First-principles data

Within RPBE//r²SCAN+rVV10, ethanol adsorbed on bare cubic TaN(100), distorted (1.54 nm² cell) (remark: not checked against measurements; a structure isn't fully relaxed; its electronic state is in doubt; the ideal slab's distortion is peculiar to this cell) is found to have a molecular E_ads, negative for exothermic adsorption of -0.30 eV.
Within transition-state theory on rev-vdW-DF2//r²SCAN+rVV10, the reaction [C2H5S]* + Mo(CO)6 → [C2H5S]Mo(CO)5* + CO at a full inhibitor layer of diethyl sulfide (bound by Et2S → C2H5S* + C2H5*; 2.2 per nm²), less one molecule per cell, on clean (100) surface of TiN (1.78 nm² supercell, gas pressure 10 Pa) (remark: not checked against measurements; an unconfirmed saddle; with estimated vibrations) is found to have an Arrhenius activation energy referenced to the adsorbed state at 250 °C of 1.05 eV, a log10 of the forward rate constant from the adsorbed state (s⁻¹) at 250 °C of 3.0, a decadic logarithm of the reverse reaction rate constant, k in s⁻¹, at 250 °C of 7.1 and a log10 of the reaction probability at 250 °C of -8.4.